First-principles data

Within PBEsol, MoS2: monolayer MoS2 with 1 C added and 2 S removed, structure 081c3b is found to have an energy from the start of -0.09 eV.
Within r2SCAN+rVV10, the (0001) surface of InBaGeH in No. 166 is found to have a work function of 2.8 eV.
Within r2SCAN+rVV10, the (211) surface of Pt$_3$CaS$_4$ in No. 223 is found to have a surface energy of 1.1 J/m2.
SnS, doped with 10^19.5 cm⁻³ Na, grown at 300 °C with anion share 1 was studied in r2SCAN, where its log10 of the holes per cm³ equals 19.62 and its supersaturation equals -0.156 eV.
Ga$_4$CoDySi in No. 123 was studied in r²SCAN, where its volume equals 17 Å³/atom.
Within RPBE, the (101) surface of OsScSi in No. 62 (remark: on (101), nearest to Os) is found to have a barrier to splitting gaseous N2 in RPBE of 0.13 eV, a barrier to splitting adsorbed N2 in RPBE of 1.12 eV, a transition-state energy for splitting N2 in RPBE of 0.13 eV and an energy of N2's fragments side by side in RPBE of -1.73 eV.
Within r²SCAN, Y$_2$CaTe$_4$ in No. 227 is found to have a volume of 38 Å³/atom.
Within LDA, interstitial He in Ti3Nb2Sn3 in P63/mcm is found to have a binding energy of one added He atom of -1.13 eV, a volume that one added He atom takes up of 4.1 Å³ and a change of the cell's net moment with one He atom added of 0.00 μB.